formula; symmetry; case; method; remark; result
wurtzite zinc(II) oxide; -; substitutional Tc on the Zn site, charge +3, spin 1, about C3v symmetry, nucleus: Tc with 5 O at 1.83 to 2.11 Å, part of the defect and with the most spin; PBEsol on HSE06 geometries; not checked against measurements; quadrupole coupling eQVzz/h of ⁹⁹Tc 41.5 MHz
rutile GeO2; -; Ge-site Tc (TcGe), charge +2, spin 1/2, about D2h symmetry, nucleus: Tc with 6 O at 1.88 Å, part of the defect and with the most spin; HSE06; "not checked against measurements; the sign means little, as η is near 1"; "quadrupole coupling eQVzz/h of ⁹⁹Tc -37.9 MHz; field-gradient asymmetry η 0.92"
rutile SnO2; P42/mnm; Sn-site Tc (TcSn), charge 0, spin 3/2, about D2h symmetry, nucleus: Tc with 6 O at 2.02 to 2.03 Å, part of the defect and with the most spin; DD-PBE0 on HSE06 geometries; not checked against measurements; quadrupole coupling eQVzz/h of ⁹⁹Tc -14.4 MHz